Calculated properties

1. the reaction Ru(acac)2(CO)2* → Ru(acac)2(CO)* + CO* on Ru(10-15) precovered with 5.9 O per nm², 1.69 nm² cell, acac: acetylacetonate: rev-vdW-DF2 (remark: the layer rearranges into a higher form than its reference, and a lower one may exist; the search may have missed a lower arrangement of the layer) d(Ru–C) at the transition state for the bond being cleaved 3.05 Å, rigid-slab imaginary frequency at the first-order saddle point, given as a positive number 43 1/cm, net Bader charge of the adsorbate at the transition state -0.53 e, zero-point vibrational energy correction to the forward reaction barrier -0.01 eV